Calculated properties

Crystal, Space group, Case, Method, Remark, Result
copper incorporated at one Si lattice site 1.9 Å beneath the TaSi2(10-12) surface (Si-terminated), -, -, RPBE on rescaled rev-vdW-DF2 geometries, the same calculation in rev-vdW-DF2 missed its lab check on pure metals, "E_sub (Cu replacing Si, solid Cu and Si as references) 1.39 eV; ΔE_seg (this site minus the equivalent site at 4.2 Å depth) 0.13 eV"
NiAs-type NbS, P63/mmc, r2SCAN structure, PBEsol + Boltzmann transport with a constant mean free path, the same calculation in r2SCAN missed its lab check; the lattice has imaginary phonons at 295 K in one or more functionals, apparent Hall density at T = 295 K based on the magnitude of the average RH 5.01 ×10²² cm⁻³; carrier Hall mobility normalised to a mean free path of 1 nm at 295 K 1.57 cm2/V·s
zinc-blende InAs, -, "N incorporated on the As sublattice (NAs), uncharged defects, concentration 1×10^20 cm^-3", r2SCAN + T-matrix and Boltzmann transport, this method missed its lab check; the host's gap nearly or wholly closes in this functional, phonon thermal conductivity kph at 300 K for a Casimir length of 20 nm 2.85 W m-1 K-1; phonon thermal conductivity kph at 300 K for a Casimir length of 100 nm 5.98 W m-1 K-1; phonon thermal conductivity kph at 300 K for a Casimir length of 1000 nm 12.0 W m-1 K-1
orthorhombic Mo2NiB2, -, a is the shortest and c the longest lattice vector, r2SCAN + Boltzmann transport with electron-phonon scattering, this method missed its lab check, "electron-phonon resistivity at 295 K along [100] 25.0 μΩ·cm; ρph along the b axis at 295 K 21.4 μΩ·cm; electrical resistivity due to phonon scattering at 295 K, current along c 25.0 μΩ·cm; electron-phonon resistivity ρe-ph at 295 K (inverse of the orientationally averaged conductivity) 23.7 μΩ·cm; phonon-limited electron mean free path at 295 K, calculated as ρλ divided by the phonon-limited resistivity 7.16 nm"
Si2N2O, Cmc21, "B–vacancy complex (BSi–VO), in the q = -1 charge state", r²SCAN, such values missed their lab check; the frozen core may make Si's shifts 10 to 20% too large, "initial-state shift in Si 2p core-electron binding energy (ΔCEBE) from its perfect-crystal value, for a single atom 3.9 Å from the defect center -0.82 eV; initial-state shift in Si 2p core-electron binding energy (ΔCEBE) from its perfect-crystal value, for a single atom 4.0 Å from the defect center -0.81 eV; initial-state shift in Si 2p core-electron binding energy (ΔCEBE) from its perfect-crystal value, for a single atom 4.7 Å from the defect center -0.78 eV; initial-state shift in Si 2p core-electron binding energy (ΔCEBE) from its perfect-crystal value, for a single atom 4.8 Å from the defect center -0.78 eV"
charge-compensated Mo-doped polar orthorhombic ZrO2 (Pca2_1) with Mo on 6.25% and vacancies on 3.12% of the cation sites, -, "zero stress, one Zr29Mo2O64 SQS supercell, best unconstrained minimum-energy path found for switching 32 f.u.", r2SCAN+rVV10, -, volume per cation site at the transition state 34.11 Å³; computed band gap (at the transition state) 2.52 eV
gaseous Ta(OMe)2, -, name: dimethoxotantalum, r2SCAN-D4//ωB97X-D3(BJ), not checked against measurements; a ground state's spin is unsure, vertical ionization potential 6.66 eV; adiabatic ionisation energy 6.44 eV; electron affinity (vertical) 0.13 eV; adiabatic EA 0.21 eV; E(neutral) − E(anion) at the anion's equilibrium geometry 0.26 eV
"AlMeCl2 adsorbed on hydroxylated monoclinic ZrO2(-111), with 4.5 bridging OH per nm²", -, "coverage 0.75 per nm², intact", HSE06-D3//r2SCAN+rVV10, "not checked against measurements; counts from the monomer, though the vapour can be largely dimers; a bond of the surface opens", "adsorption energy, defined as E(adsorbate/surface) − E(surface) − E(free adsorbate) -3.65 eV"
dissociation step *CH3NCH → *CH3N + *CH on the (110) facet of NiAl terminated by both Al and Ni, -, -, harmonic transition-state theory on r2SCAN+rVV10//rev-vdW-DF2, the same calculation in rev-vdW-DF2 missed its lab check on barriers, log10 of the forward rate coefficient in s⁻¹ at 200 °C 2.2; log10 of the forward rate coefficient in s⁻¹ at 300 °C 4.1; log10 of the forward rate coefficient in s⁻¹ at 400 °C 5.5; log10 of the backward rate constant in site⁻¹ s⁻¹ at 300 °C and unit coverages 2.0
substitutional Cu on the Ru site at the Σ3 (111)[1-10] symmetric tilt grain boundary of CsCl-type RuAl, -, Γ = 1/0.62 atoms/nm², r²SCAN, not checked against measurements; the fracture surfaces are metastable, "solute-induced change in the work of separation per solute atom in the Rice-Wang model, lowest-energy site on either fracture surface (negative = embrittling) -1.40 eV; W_sep(segregated) − W_sep(clean), solute at the lowest-energy site on either fracture surface -0.36 J/m²; fracture-surface segregation energy, lowest over the sites of both surfaces, relative to substitutional solute in bulk RuAl (negative = attractive) -1.23 eV"
"calcium- and hafnium-codoped wurtzite Al0.75Sc0.25N, with 4.17% and 4.17% of cation sites occupied, respectively", -, "unstressed single-domain crystal, disorder represented by a single Al32Sc12Hf2Ca2N48 quasirandom cell", GGA-PBEsol, not checked against measurements, "e33 2.45 C/m2; e31 -0.74 C/m2; e15 -0.30 C/m2; piezoelectric stress constant e31,f of a clamped thin film -2.28 C/m2"
amorphous In-Ga-Zn-O (In:Ga:Zn = 2:2:1), -, "Ga atom (with a share of the trapped electrons; neighbours O at 1.84, 1.92 and 2.02 Å; nearest metal In at 2.64 Å; 3.41 Å from the defect) at interstitial H (charge -1; as a hydroxyl; nearest metals Ga at 2.7 Å, In at 2.7 Å, In at 2.8 Å, In at 2.9 Å and In at 3.1 Å)", r²SCAN, "a learned potential made the glass; metals trap two of the electrons, and in HSE06 such forms are almost never as stable as charge +1", sphere-projected s population difference for the same atom (defective minus defect-free) 0.14
"tetragonal (P42/nmc) phase of Hf0.5Zr0.5O2 doped with Cr on 18.8% of cation sites, with 4.69% of the O sites vacant for charge compensation", -, "no applied stress, one SQS realization with cell contents Hf13Zr13Cr6O61", HSE, "the same calculation in r2SCAN+rVV10 missed its lab check; the tetragonal cell is distorted, and is tetragonal only on average", mean static k value at fixed strain 27.1; smallest eigenvalue of the static εr tensor at zero strain change 20.5; intermediate principal static dielectric constant at constant strain 26.3; largest principal static dielectric constant at fixed strain 34.5
polar Pca2₁ phase of Hf0.5Zr0.5O2 doped with N on 9.38% of anion sites and compensated by vacancies on 4.69% of O sites, -, "fully relaxed (zero stress), one Hf16Zr16O55N6 SQS realization, single ferroelectric domain, Voigt axes 1 ∥ long lattice vector and 3 ∥ P counted from fluorite", r2SCAN+rVV10, not checked against measurements; a more distorted form of the stress-free polar phase is lower, elastic modulus C44 72 GPa; elastic modulus C55 72 GPa; elastic modulus C66 102 GPa
face-centered cubic Rh, -, "diffusion of Rh-site Ni via Rh vacancies, path: the lowest for long-range travel", r²SCAN, the same calculation in PBEsol missed its lab check, "volume of migration, defined as +∂Em/∂p 2.2 Å³; lowest slope of migration energy vs. tensile biaxial strain in the (111) plane among hop orientations -74 meV/%; strain derivative of the migration barrier for biaxial strain in the (111) plane (tensile positive), maximum over orientations -52 meV/%; (∂Em/∂ε)_min over orientations, uniaxial stress along [100], tension positive -103 meV/%; maximum strain derivative of the migration barrier over orientations, uniaxial stress along [100] (tensile strain positive) 29 meV/%"
reaction Pt(CH2CHCH2)2(g) + 2 SiH3Cl(g) → PtSi(s) + 2 CH3CHCH2(g) + SiCl2(g) + 2 H2(g), -, -, RPBE//rev-vdW-DF2, "this method missed its lab check, putting depositions too far uphill", reaction energy without zero-point or thermal corrections -1.71 eV; ΔG at 200 °C with each gas at 1 bar -3.08 eV; ΔG at 300 °C with each gas at 1 bar -3.36 eV; ΔG at 400 °C with each gas at 1 bar -3.65 eV